Simulation summary

Task: estimate the HSE06 ΔSCF on r²SCAN+rVV10 geometries result for a C atom (in C4H10AlO4; bonded to 2 O and 2 C) of the adsorbed product of the step O-AlMe(OiPr)* + O3 → O-AlMe(OCMe2-OOOH)* (earlier: AlMe2(OiPr) monomer binds at O-H and loses Me as CH4) on SiO2(101) (α-cristobalite, single SiOH: 4.9 nm⁻²) (coverage 0.61 per nm²) (remark: not checked against measurements; the product may have lower forms).
Answer: C 1s CLS (zero at C attached to H, O and 2 C in gas-phase Me2AlOiPr) 1.49 eV

Task: estimate the PBEsol ΔSCF on r²SCAN+rVV10 geometries result for a C atom (bonded to H and 2 C; one of 5 alike) of intact adsorbed aniline on Ru(0001)-p(2×2)-O (θ = 1/4, hcp sites) (coverage 0.99 per nm²) (remark: not checked against measurements).
Answer: ΔE_B(C 1s) with Φ of the adsorbate-free surface added, referenced to the C site in gaseous PhNH2 bonded to H and 2 C at heavy-atom distances of 1.39 and 1.39 Å -0.52 eV

Task: estimate the PBEsol ΔSCF on r²SCAN+rVV10 geometries result for a C atom (bonded to 3 H and N; one of 3 alike) of intact adsorbed Hf(NEtMe)4 on hydroxylated (-111) face of monoclinic-phase HfO2 bearing 2.3 terminal and 2.3 bridging OH groups per square nanometer (coverage 0.76 per nm²) (remark: not checked against measurements).
Answer: XPS chemical shift of C 1s referenced to C bonded to 3 H and one N in TEMAHf vapor -0.49 eV